Calculated properties

trigonal Ti2S3Se (space group P-3m1), lattice fixed to that of Hf2S3Se
functional: PBE+D3(BJ)
average distance from each atom to its closest neighbor: 2.490 Å
mean bond length between the Ti site and its 6 nearest neighbours: 2.505 Å